Calculated properties

methylated amorphous SiO2 (a model of SiOCH), with 2.8 Si-CH3 and 1.4 OH per nm², reaction Ru(dmbd)(CO)3 → Ru(dmbd)(CO)2* + CO (Ru(dmbd)(CO)3 = tricarbonyl(2,3-dimethylbutadiene)ruthenium) at a full inhibitor layer of acetic acid (bound by AcOH + OH* → C2H3O2* + H2O; 0.7 per nm²), 1.45 nm² cell, gas at 10 Pa
functional: transition-state theory on rev-vdW-DF2//r²SCAN+rVV10
remark: not checked against measurements; an unconfirmed saddle; one patch of a glass that a learned potential made; the slab may have a lower form; with estimated vibrations
Arrhenius activation energy of the reaction from the adsorbed state (250 °C): 1.64 eV
log10 of the rate constant of the reaction from the adsorbed state in s⁻¹ (250 °C): -2.8
log10 of the reverse rate constant in s⁻¹ (250 °C): 11.3
log10 of the reaction probability per collision (250 °C): -17.4